{"formula": "Na2LiN3O6", "sg": "Imm2", "case": "(010) surface, 10.3 Å film", "xc": "SevenNet-l3i5 (machine-learned potential)", "surface energy [J/m2]": 0.19}
{"formula": "CoNi2Si6", "sg": "I4/mmm", "case": "(100) face, 3.8 Å thick film", "xc": "DFT (r2SCAN)", "remark": "doubtful: it includes the strain energy of another functional's geometry", "surface energy [J/m2]": 1.63}